| formula | space group | system | theory | average volume per atom [A^3/atom] |
|---|---|---|---|---|
| GeMoSe5 | P1, no. 1 | treated as non-magnetic | r2SCAN+rVV10 | 27 |